Crystal; Space group; Method; Enthalpy of formation [eV atom⁻¹]
tetragonal BeCo4GaSi2; P4/mmm; r2SCAN; -0.36